Simulation summary

1. C4H5N3O2 (P1): r2SCAN+D3(BJ) min. optical phonon freq. at Γ (imag. as negative) 78.20 1/cm